Computed values

Crystal, Case, Theory, Remark, Bader charge of O (ground state) [e], "Bader charge of O (with the core hole, counting its charge) [e]", Adsorbate's gain of Bader electrons with the core hole (which overstates the charge transfer), Range of the initial-state O 1s shifts over the like atoms (highest less lowest) [eV]
pristine (1̄11) facet of m-HfO₂, "O atom (in C2F3O2; bonded to C, and to Hf of the surface; one of 2 alike) of reacted CF3COOH (split into C2F3O2 (on Hf) and H (on O)), surface coverage 0.76 nm⁻²", r2SCAN on r2SCAN+rVV10 geometries, other products may be lower, -1.22, -0.71, 0.21, 0.08